Computed values

Task: estimate the r²SCAN+rVV10 result for cubic ZnSe(111)A with an orthorhombic Ca₂Ge(001) overlayer.
Answer: interfacial work of separation 1.20 J m⁻², d_min (film–substrate) 2.43 Å and interface dipole barrier -1.03 eV